PBE gives monoclinic As4LiNaSn4 in P2/m, no. 10 an average bond length from Na to its 6 closest atoms of 3.041 Å and an average bond length from Li to its 6 closest atoms of 2.950 Å.
revPBE predicts that the tetragonal Al2Ga (001) surface in I4/mmm, no. 139 (17.6 Å thick) (remark: doubtful: it includes the strain energy of another functional's geometry) has a γ_surf of 0.86 J m-2.
PBE predicts that CsCl-type AuZn has a cell length a of 3.187 Å, a density of 13.46 g/cc, a mean distance to the closest neighbouring atom of 2.760 Å and a separation of the closest pair of atoms of 2.760 Å. As measured, it has a = 3.152 Å (CsCl type (B2)).
PBE predicts that Cu substituting for Ni in NiSi2 in Fm-3m (1 in 8) has a density of electronic states g(E) within roughly 0.4 eV on either side of the Fermi level of 0.307 states/eV per atom.
AM05 predicts that the (001) surface of WMo in P21/m (10.4 Å film) has a density of electronic states g(E) within roughly 0.2 eV on either side of the Fermi level of 0.736 states/eV per atom.
PET-MAD-S 1.6 (machine-learned potential) predicts that a neutral Al antisite on the Sb site (site 6 of 6) in monoclinic ordered Ga0.375Al0.625Sb in Cm, no. 8 (32-atom supercell, elemental reference states) has an energy of formation of 1.91 eV.
r2SCAN predicts that a (10-11) thin film of CaSb2Zn2 (≈14 Å thick, Zn → Mg substitution at the outermost Zn sites) has an E_vac − E_VBM of 3.62 eV.
WC predicts that a neutral Ge antisite on the Si site (next to 3 Ge and 1 Si) in monoclinic ordered Si0.5Ge0.5 in Cm, no. 8 (biaxially strained by -2% in the (11-20) plane ({110} in cubic notation), cell of 32 atoms) has a computed energy separation between the highest filled and lowest empty states of 0.000 eV.
vdW-DF-cx predicts that an ultrathin sheet of orthorhombic O2PbSn in Pmma, no. 51 (layer count 2) has a computed smallest direct gap of 1.273 eV.
PET-OMat-S (machine-learned potential) gives rhombohedral As2In7Sb5 in R3m, no. 160 an E_form of -0.13 eV atom⁻¹.
r2SCAN predicts that InWO3 in Pm-3m (remark: doubtful) has a density of electronic states g(E) within roughly 0.4 eV on either side of the Fermi level of 0.250 states/eV per atom.
PET-OMat-S (machine-learned potential) predicts that LiFeN in P63mc has an incompressibility of 75 GPa.
PBE+D3(BJ) predicts that a sheet of W3MoS6Se2 in Cm (1 layer) has an electron effective mass of 0.49 m_0.
MACE-MPA-0 (machine-learned potential) gives a neutral vacant O site (next to 1 Si) in orthorhombic GeO8SiSn2 in Pmmm, no. 47 (24-atom supercell, elemental reference states) an energy of formation of 3.88 eV.
PBEsol gives neutral interstitial Mg in rhombohedral GeMgO6Ti2 in R3, no. 146 (supercell of 40 atoms) a largest host-atom relaxation distance of 0.509 Å.
PBE gives a substitutional Sb impurity at the Sn site in nordenskiöldine (B2CaO6Sn) (1 in every 4 substituted) a cell length a of 4.933 Å, a c-axis length of 16.43 Å, a ⟨dNN⟩ (dopant site, 6-fold coordination) of 2.158 Å and a relative change in volume per atom of 1.099 %.
HSE06@PBE predicts that the orthorhombic AlAs3Ga2 (010) surface in Imm2, no. 44 (18.1 Å thick) has a CBM depth below vacuum of 3.98 eV.
PET-MAD-S 1.6 (machine-learned potential) predicts that cubic Cd2FH3 in Pn-3m, no. 224 has a maximum zone-centre vibrational frequency of the computational cell of 913.8 1/cm.
PBEsol gives a neutral vacant O site in 2H-CuGaO2 (supercell of 32 atoms) an average outward displacement of the defect's nearest neighbors of -0.132 Å and a largest host-atom relaxation distance of 0.367 Å.
PBEsol predicts that a neutral Cu antisite on the Nb site in sulvanite Cu3NbS4 in P-43m, no. 215 (supercell of 32 atoms) has an average outward displacement of the defect's nearest neighbors of -0.046 Å and a largest host-atom relaxation distance of 0.069 Å.
LDA predicts that the orthorhombic ordered TiGa0.5Al0.5 (110) surface in Pmmm, no. 47 (6.9 Å thick) has a density of electronic states g(E) within roughly 0.2 eV on either side of the Fermi level of 1.206 states/eV per atom.
HSE06 gives monoclinic Al5GaN6 in Cm, no. 8 a computed largest spacing between adjacent energy levels near the Fermi level of 4.936 eV and a computed energy separation between the highest filled and lowest empty states of 4.936 eV.
PBE predicts that the orthorhombic CoFe (100) surface in Cmmm, no. 65 (4.2 Å thick) (remark: doubtful: it includes the strain energy of another functional's geometry) has a γ_surf of 2.87 J m-2.
PBE+D3(BJ) gives an ultrathin sheet of monoclinic BiInSb2Te6 in Cm, no. 8 (layer count 2) a cleavage energy Ecl of 0.47 J m-2.